First-principles data

## Ba₅Zr₂Ti₂NbN₁₀ (P4, tetragonal)
r²SCAN+rVV10 results
magnetic moment per atom: 0.00 μ_B/atom

## TiS (I41md)
r2SCAN results
G: 109 GPa
Young's modulus: 264 GPa

## Ag₃NbSe₄ (P4̄3m, cubic)
r²SCAN+rVV10 results
volume: 28.7 Å³/atom

## La₂Ti₄O₁₁ (P2₁, monoclinic), gap: HSE06, wavelength: 589, thickness: 500
r2SCAN results
theoretical Kane energy EP of the lowest direct interband transition: 0.05 eV